Calculated properties

Calculations on tantalum in an interstitial position (Ta_{i}) in indium aluminum phosphide InAlP2 (P-4m2) with r²SCAN (remark: the spin is unsure; a lower state may be missing) yield a number of unpaired electrons in the +4 charge state of 1, a number of unpaired electrons in the +2 charge state of 3, a number of unpaired electrons in the +1 charge state of 2, a number of unpaired electrons in the 0 charge state of 1, a number of unpaired electrons in the -1 charge state of 0.0 and a μ_Ta in the PAW sphere at defect charge state q = +4 of 0.37 μ_B.